DFT results

trigonal PbCdS2 (lead cadmium sulfide) (P3m1), under 1 GPa / HSE06 / calculated energy gap 1.85 eV
trigonal Hg2 Sb2 Te5 (P-3m1), P-3m1 configuration, 43% heteroatomic pairs / PET-MAD-S 1.6 (machine-learned potential) / formation enthalpy -0.09 eV atom⁻¹
hexagonal B1 C1 Co1 (P-6m2) / MACE-MPA-0 (machine-learned potential) / formation enthalpy 0.27 eV atom⁻¹
rutile HfO2 (P42/mnm), +3.6% uniaxial strain along [100] / PBE / average high-frequency dielectric constant 4.699 [lab value: unstrained HfO2 (phase not stated): electronic permittivity = 4 (refractive index squared)]
Cu3Au-type Pt3Pb / PW91 / Poisson's ratio ν_H in the Hill approximation 0.379 / polycrystalline longitudinal sound velocity 3.535 km/s / transverse sound velocity v_t of the polycrystalline aggregate 1.559 km/s / elastic Debye temperature θ_D 200.4 K
trigonal ordered NbS1.25Se0.75 (P3m1), biaxially strained by +2% in the (0001) plane / GFN1-xTB (tight binding) / density of states within about 0.4 eV of the Fermi energy 1.048 states/eV per atom / strain energy per atom 4.981 meV/atom / mean in-plane stress σ_∥ (positive = tensile) 2.013 GPa
LiCuO2 (R-3m) / SCAN (remark: not the ground state; doubtful: it includes the strain energy of another functional's geometry) / relative energy E_rel (reference: C2/m structure) -26.35 meV/atom
orthorhombic TaW2MoSe8 (tantalum tungsten molybdenum selenide) (Pmm2), biaxially strained by +2% in the (010) plane / PBE+D3(BJ) / cell parameter a 3.384 Å / cell parameter along the b axis 12.57 Å / unit-cell parameter c 5.868 Å / mass per unit volume 8.491 g/cm^3 / mean nearest-neighbour (NN) spacing 2.555 Å / distance from selenium to the closest atom in its first coordination shell 2.548 Å